Simulation summary

Within r2SCAN+rVV10, AlInP₂(100) [zincblende (110)] on a V₂Se₉(110) substrate is found to have an interface separation energy of 0.626 J/m², a d_min (film–substrate) of 2.26 Å and a dipole-induced potential shift at the interface of 0.358 eV. Within r2SCAN+rVV10, P63/mmc CuScO2(11-22) on I-42d AgAlS2(101), fit 2 is found to have an interface separation energy of 1.82 J/m², a d_min (film–substrate) of 1.75 Å and a dipole-induced potential shift at the interface of -1.88 eV. Y₃Ge₄(001) on a LiO(0001) substrate was studied in r2SCAN+rVV10 (remark: this method failed a lab check: work of separation), where its interface separation energy equals 5.14 J/m². I41/amd Sn(110) on Pnma Ni2Si(001), fit 2 was studied in r2SCAN+rVV10, where its interface separation energy equals 2.44 J/m², its d_min (film–substrate) equals 2.51 Å and its work function difference (Sn minus Ni₂Si) equals -0.208 eV. ZnTe(100) on a cubic GeTe(100) substrate, coincidence cell 2 was studied in r2SCAN+rVV10, where its interface separation energy equals 0.568 J/m², its d_min (film–substrate) equals 2.92 Å and its dipole-induced potential shift at the interface equals 0.276 eV. Within r2SCAN+rVV10, Bi(0001) deposited on B-type pentoxide-structured Ta₂O₅(110) (remark: this method failed a lab check: a work of adhesion's change between two substrates) is found to have a work of interfacial separation per unit area of 0.420 J/m², a work of adhesion (lesser of the work of separation and twice the metal surface energy) of 0.418 J/m² and a contact angle θ of 69.9 degrees. LaS(100) on a TiN(100) substrate was studied in r2SCAN+rVV10, where its interface separation energy equals 1.17 J/m², its d_min (film–substrate) equals 2.67 Å and its work function difference (LaS minus TiN) equals -0.779 eV. Within r2SCAN+rVV10, KH(100) on a SrTiO₃(100) substrate is found to have an interface separation energy of 1.77 J/m², a d_min (film–substrate) of 1.98 Å and a dipole-induced potential shift at the interface of -2.26 eV.